Computed values

TiCl$_{4}$ adsorbed on a fluorinated α-Al$_{2}$O$_{3}$(1$\bar{1}$02) surface bearing 8.2 terminal F/nm² and 8.2 bridging F/nm², coverage 0.82 per nm², reacted: split into TiCl3 (on F) and Cl (on Al), 1 Ti-Cl bond opened by rev-vdW-DF2//r2SCAN+rVV10 (remark: not checked against measurements; the surface is metastable, as it has a lower form; other products may be lower) => energy change on reactive adsorption of the gas-phase molecule (negative if exothermic) -2.04 eV
reaction MoBr$_{4}$(gas) + 4 SiH$_{3}$N(CH$_{3}$)$_{2}$(gas) ⟶ MoSi$_{2}$(solid) + 4 CH$_{3}$NCH$_{2}$(gas) + 2 SiBr$_{2}$(gas) + 8 H$_{2}$(gas) by rev-vdW-DF2 (remark: this method missed its lab check, putting depositions too far uphill) => ZPE-uncorrected reaction energy (electronic energies only) 4.51 eV, Gibbs free energy of reaction at 200 °C and 1 bar partial pressure of each gas -1.82 eV, Gibbs free energy of reaction at 300 °C and 1 bar partial pressure of each gas -2.92 eV, Gibbs free energy of reaction at 400 °C and 1 bar partial pressure of each gas -4.04 eV
the gas-phase dissociative ionization e⁻ + ReO2(NMe2) → ReO(NMe2) + O⁺ + 2 e⁻ by ωB97M-V//ωB97X-D3(BJ) (remark: not checked against measurements) => thermodynamic threshold energy at 0 K 20.90 eV
layered hexagonal (held flat) GaN with B on 8.33% of the cation sites, stress-free, one quasi-random Ga44B4N48 cell by r2SCAN+rVV10 (remark: not checked against measurements) => a lattice parameter 3.209 angstrom, lattice parameter c 4.932 angstrom
toluene adsorbed on α-cristobalite SiO2(101) with 4.9 single silanols per nm², coverage 0.61 per nm², intact by ωB97M-V//r2SCAN+rVV10 (remark: the same calculation in r2SCAN+rVV10 missed its lab check) => adsorption energy (negative if bound) -0.68 eV
beta-Si$_{3}$N$_{4}$, vacancy-Ti pair (v$_{N}$–Ti$_{Si}$), charge -2, spin 1/2, on the N site with 3 Si at a mean 1.74 Å, about Cs symmetry, nucleus: Si with 4 N at 1.67 to 1.75 Å, 2.99 Å from the atom with the most spin, mean of 2 alike by r2SCAN on HSE06 geometries => Voronoi atomic spin population ρ 0.003 electrons
amorphous MgSiO3, reaction Si-O + H2O → Si-OH + H-O of one molecule with one Si-O bond, at one 1.61 Å bond picked as typical, with the attacked Si bonded to 4 O, and the leaving O to 1 Si and 3 Mg at angles of 82°, 99° and 113° to the bond by r2SCAN+rVV10 (remark: barely checked against measurements; a learned potential made the glass; other bonds change too; probably about 0.2 eV too low, to judge by coupled cluster on molecules; the search is unsure in glasses with a metal; includes the molecule's move from another atom, where it may react more easily; the attacked bond doesn't fully break) => ΔE‡ relative to the molecule's lowest minimum beside the bond 1.39 eV
gaseous Al(OH)3, name: trihydroxoaluminium by ωB97M-V without VV10//ωB97X-D3(BJ) => magnitude of the dipole moment 0.03 D
Ru(0001), with a quarter layer of O in hcp hollows (2×2), C atom (bonded to H, 2 C and Zr; one of 5 alike) of intact adsorbed ZrCp(NMe2)3, coverage 0.99 per nm² by RPBE ΔSCF on r2SCAN+rVV10 geometries (remark: its lab check passed, but had no case like this) => C 1s binding energy (referenced to the Fermi level, calibrated to one measured line) 284.59 eV
gaseous Mo(SiH3O)(OH)Br2 by PW6B95-D3(BJ)//ωB97X-D3(BJ) (remark: the singlet is spin-contaminated, so the true gap may be twice this) => spin-state splitting (singlet minus triplet) 31.1 kJ/mol
vanadium on W's site in free-standing monolayer WSSe (Janus 2H) by HSE06 (remark: such values missed their lab check) => (0/−) CTL above the VBM 0.74 eV, (0/−) CTL below the CBM 1.50 eV, vacuum-referenced (0/-1) charge transition level -5.07 eV
amorphous In-Ga-Zn-O (In:Ga:Zn = 1:1:2), Zn atom (bonded to 4 O; 3.84 Å from the defect) at an O vacancy (charge 0; the missing O was bonded to 1 In, 1 Ga and 2 Zn; nearest metals Zn at 1.6 Å, In at 1.9 Å, Zn at 2.3 Å, Ga at 2.5 Å and Zn at 3.2 Å) by r²SCAN (remark: such values missed their lab check; a learned potential made the glass; it may ionize in a larger cell; includes a lasting rearrangement of the glass; the sign means little, as η is near 1) => C_Q(⁶⁷Zn) 20.3 MHz, asymmetry parameter η of the electric field gradient tensor 0.95
Ge3 Rh5 in Pbam, no. 55, at the r2SCAN equilibrium geometry, lattice constants ordered c < a < b by r2SCAN with spin–orbit coupling => Fermi velocity averaged over the Fermi surface 2.49 ×10⁵ m/s
the reaction CH3C(O)N* → CH3CN* + O* on Cu(111) by optB88-vdW//rev-vdW-DF2 (remark: the same calculation in rev-vdW-DF2 missed its lab check) => E$_{TS}$ − E$_{IS}$, with the adsorbed reactant as initial state 1.06 eV
C2 Si1 Ti3 in P6$_{3}$/mmc, no. 194, vacancy-mediated Ru diffusion, substituting for Si, as a complex with a vacant Si site by r²SCAN => Bader charge of Ru in the lowest-energy configuration -1.19 e, magnetic moment of the ruthenium atom in the minimum-energy configuration 0.0 μB, ground-state relaxation volume 5.4 Å³, minimum Ru-Si distance in the ground state 2.69 angstrom, minimum Ru-Ti distance in the ground state 2.75 angstrom
gas-phase reaction Ru(thd)2(CO)2 + H2 → RuH(thd)(CO)2 + Hthd, thd: 2,2,6,6-tetramethyl-3,5-heptanedionato by transition-state theory on ωB97M(2)//PBE0-D3(BJ) (remark: not checked against measurements; oxidative addition wasn't searched) => log10 of the pseudo-first-order rate constant in s⁻¹ at 100 Pa of co-reactant and 200 °C -13.8, log10 of the pseudo-first-order rate constant in s⁻¹ at 100 Pa of co-reactant and 300 °C -10.6, log10 of the pseudo-first-order rate constant in s⁻¹ at 100 Pa of co-reactant and 400 °C -8.3